{"compound": "α-cristobalite SiO₂(101) surface with 4.9 single silanol groups per nm²", "system": "band of the symmetric C-H stretch of CH3 bonded to Si (3 modes per cell) at the reacting site before the step O-SiMe3* + ZrCp(NMe2)3 → O-Zr(C5H5)(NMe2)2* + SiMe3(NMe2) (earlier: SiMe3(NMe2) binds at O-H and loses NMe2 as HNMe2), cell covering 1.6 square nanometres", "method": "PBEsol", "remark": "not checked against measurements", "absolute IR intensity A per cell (E-field perpendicular to the surface) [km/mol]": 1.6}
{"compound": "otherwise H-terminated Si(001)-2×1", "system": "band of the rock of CH3 bonded to Si (2 modes per cell) at the reacting site after the step SiH3CH3(g) → SiH3* + CH3* (at the two atoms of one dimer (bare Si and bare Ge)), cell covering 2.4 square nanometres", "method": "PBEsol", "remark": "not checked against measurements; the product may have lower forms; rough, from few k-points", "per-cell infrared absorption intensity summed over x and y in the surface plane [km/mol]": 360}
{"compound": "clean Mo(110)", "system": "band of the Mo-C stretch of CH3 bonded to Mo and Si (mixed with the skeletal bend at Si bonded to three C and three Mo; one mode per cell) at the reacting site after the step SiHMe3 → SiMe3* + H*, cell covering 1.1 square nanometres", "method": "r2SCAN+rVV10", "remark": "not checked against measurements; the product may have lower forms", "absolute IR intensity A per cell (E-field perpendicular to the surface) [km/mol]": 6.1}
{"compound": "a-InGaZnO₄ terminated by OH at an areal density of 6.9 nm⁻²", "system": "band of the symmetric C-H stretch of CH3 bonded to C (one mode per cell) at the reacting site after the step O-H* + ZnEt2 → O-ZnEt* + C2H6, cell covering 1.2 square nanometres", "method": "PBEsol", "remark": "not checked against measurements; one small patch, and a learned potential made the glass; the product may have lower forms; rough, from few k-points", "per-cell infrared absorption intensity summed over x and y in the surface plane [km/mol]": 45}
{"compound": "β-Si₃N₄(0001) (NH₂: 6.0 nm⁻², NH: 6.0 nm⁻²)", "system": "band of the antisymmetric N-H stretch of NH2 bonded to Hf (2 modes per cell) at the reacting site after the step N-Hf(NH2)(NEtMe)2* + NH3 → N-Hf(NH2)2(NEtMe)* + HNEtMe (earlier: Hf(NEtMe)4 binds at N-H and loses NEtMe as HNEtMe, then NH3 replaces the grafted group's NEtMe with NH2, releasing HNEtMe), cell covering 1.5 square nanometres", "method": "r2SCAN+rVV10", "remark": "not checked against measurements; the product may have lower forms", "absolute IR intensity A per cell (E-field perpendicular to the surface) [km/mol]": 0.9}
{"compound": "p(2×2)-O on Ru(0001) at a quarter monolayer in hcp hollows", "system": "band of the antisymmetric N-C stretch of CH3 bonded to N (mixed with the rock of CH3 bonded to N; the higher in wavenumber of 2 such; 2 modes per cell) at the reacting site after the step Hf(NMe2)4 → Hf(NMe2)3* + NMe2*, cell covering 1.0 square nanometres", "method": "r2SCAN+rVV10", "remark": "not checked against measurements; the product may have lower forms", "absolute IR intensity A per cell (E-field perpendicular to the surface) [km/mol]": 5.8}
{"compound": "bare InAs(110)", "system": "band of the As-Si stretch of Si bonded to As and three C (one mode per cell) at the reacting site after the step SiMe3(NMe2) → SiMe3* + NMe2*, cell covering 1.6 square nanometres", "method": "rev-vdW-DF2", "remark": "not checked against measurements; the product may have lower forms", "absolute IR intensity A per cell (E-field perpendicular to the surface) [km/mol]": 6.3}
{"compound": "Ir(111), with a quarter layer of O in fcc hollows (2×2)", "system": "band of the wag of CH2 bonded to two C (2 modes per cell) at the reacting site after the step Ru(EtCp)2 → C14H17Ru* + H* (Ru(EtCp)2 dissociates at a C-H bond of an ethyl's CH3), 1.0 nm² cell", "method": "PBEsol", "remark": "not checked against measurements; the product may have lower forms", "absolute IR intensity A per cell (E-field perpendicular to the surface) [km/mol]": 0.1}
{"compound": "clean Cu(100)", "system": "band of the symmetric Si-C stretch of CH3 bonded to Si (one mode per cell) at the reacting site after the step SiMe3(NMe2) → SiMe3* + NMe2*, cell covering 1.0 square nanometres", "method": "r2SCAN+rVV10", "remark": "not checked against measurements; the product may have lower forms", "absolute IR intensity A per cell (E-field perpendicular to the surface) [km/mol]": 6.3}
{"compound": "clean Ge(001)-2×1", "system": "band of the antisymmetric B-H stretch of BH2 bonded to two Ge (one mode per cell) at the reacting site after the step BH3(g) → BH2* + H* (at the two atoms of one dimer (bare Ge and bare Ge)), 2.6 nm² cell", "method": "rev-vdW-DF2", "remark": "not checked against measurements; other bonds also changed, which the equation doesn't show; the product may have lower forms", "absolute IR intensity A per cell (E-field perpendicular to the surface) [km/mol]": 0.0}
{"compound": "hydroxylated m-HfO₂(-111) (2.3 terminal OH and 2.3 μ-OH per nm²)", "system": "band of the antisymmetric deformation of CH3 bonded to C (mixed with the scissor of CH2 bonded to two C; 2 modes per cell) at the reacting site after the step O-H* + Si(nPr)Cl3 → O-Si(nPr)Cl2* + HCl, cell covering 1.3 square nanometres", "method": "PBEsol", "remark": "not checked against measurements; the product may have lower forms; rough, from few k-points", "per-cell infrared absorption intensity summed over x and y in the surface plane [km/mol]": 15}
{"compound": "clean W(110)", "system": "band of the antisymmetric C-H stretch of CH3 bonded to Si and W (2 modes per cell) at the reacting site after the step SiMe3(NMe2) → SiMe3* + NMe2*, cell covering 1.1 square nanometres", "method": "r2SCAN+rVV10", "remark": "not checked against measurements; the product may have lower forms", "absolute IR intensity A per cell (E-field perpendicular to the surface) [km/mol]": 0.0}
{"compound": "clean Al(111)", "system": "band of the Al-Cl stretch of Cl bonded to Al (one mode per cell) at the reacting site after the step MoCl4* → MoCl3* + Cl* (earlier: MoCl5 dissociates at its bond to Cl), cell covering 1.1 square nanometres", "method": "rev-vdW-DF2", "remark": "not checked against measurements; the product may have lower forms", "absolute IR intensity A per cell (E-field perpendicular to the surface) [km/mol]": 32}
{"compound": "hydroxylated alpha-Al₂O₃ (1-102) carrying 4.1 × 10¹⁴ terminal and 4.1 × 10¹⁴ bridging OH per cm²", "system": "band of the rock of CH3 bonded to Si (mixed with the antisymmetric Si-C stretch of CH3 bonded to Si; the 2nd highest in wavenumber of 3 such; 2 modes per cell) at the reacting site after the step O-H* + SiMe3(NMe2) → O-SiMe3* + HNMe2, cell covering 1.2 square nanometres", "method": "r2SCAN+rVV10", "remark": "not checked against measurements; the product may have lower forms", "absolute IR intensity A per cell (E-field perpendicular to the surface) [km/mol]": 4.3}